Compound & System & Theory & Remark & net number of Rh atoms deposited per unit area per cycle at 400 °C [atoms/nm²] \\
\hline
thermal ALD of rhodium on the (100) surface of rhodium by sequential exposure to [Rh(η5-C5H4Et)(η4-1,3-cyclohexadiene)] and HCOOH & doses: 10 Pa for 2 s then 100 Pa for 10 s, with 5 s purges, chd: 1,3-cyclohexadiene & a mean-field microkinetic model on r2SCAN+rVV10//rev-vdW-DF2 (worse than guessing on published processes) & this model missed its lab check; the model has no sink for the precursor's carbon, so any that stays limits growth; self-limited growth, with solid C favoured & 1.4 \\